β-Si3N4 in P63/m, Tc on Si's site, charge -1, atom: N with 2 Si at 1.68 to 1.69 Å and 1 Tc at 1.88 Å, 1.9 Å from the defect; PBEsol ΔSCF on r2SCAN geometries (remark: such values missed their lab check); N 1s binding energy shift with respect to the corresponding site in the pristine bulk: -0.94 eV; N 1s binding energy minus its site-averaged value in the defect-free lattice: -1.23 eV
α-cristobalite SiO2(101) surface with 4.9 single silanol groups per nm², N atom (in C12H31AlN3; bonded to H, 2 C and Al; donating an H bond to O) of reacted Al(NEt2)3 (turned into C12H31AlN3 (with H from the slab, on O)), θ = 0.61 nm⁻²; r2SCAN ΔSCF on r2SCAN+rVV10 geometries (remark: not checked against measurements; other products may be lower); core-level N 1s binding-energy shift (relative to N bonded to 2 C and Al in gaseous Al(NEt2)3): 2.96 eV; initial-state part of the N 1s shift (relative to N bonded to 2 C and Al in gaseous Al(NEt2)3): 3.23 eV; final-state (screening) part of the N 1s shift (relative to N bonded to 2 C and Al in gaseous Al(NEt2)3): -0.27 eV
hydroxylated monoclinic HfO2(-111), with 2.3 terminal OH and 2.3 bridging OH per nm², N atom (in C2H7HfNO; bonded to 2 C and Hf, and to Hf of the surface) of the adsorbed product of the step (O)2Hf(NMe2)2* + H2O → (O)2Hf(NMe2)(OH)* + HNMe2 (earlier: Hf(NMe2)4 binds at O-H and loses NMe2 as HNMe2, then the grafted group loses NMe2 as HNMe2 to another O-H), coverage 0.76 per nm²; HSE06 ΔSCF on r2SCAN+rVV10 geometries (remark: not checked against measurements; the product may have lower forms); N 1s XPS chemical shift vs. N bonded to 2 C and one Hf in gaseous tetrakis(dimethylamido)hafnium: 0.31 eV
AlN, Al-site B adjacent to a H interstitial defect, charge +1, atom: N with 1 H at 1.01 Å and 3 Al at 1.88 to 1.90 Å, 1.0 Å from the defect; PBEsol ΔSCF on r2SCAN geometries (remark: such values missed their lab check); change in nitrogen 1s binding energy from its perfect-crystal value: 1.18 eV
GaN, Ga-site Sn adjacent to a Ga monovacancy, charge -2, atom: N with 3 Ga at 1.84 to 1.85 Å, 2.1 Å from the defect; r2SCAN ΔSCF (remark: such values missed their lab check); change in nitrogen 1s binding energy from its perfect-crystal value: -2.23 eV; initial-state N 1s binding-energy shift with respect to the pristine crystal: -2.28 eV; final-state term of the N 1s CLS (referenced to the defect-free bulk): 0.05 eV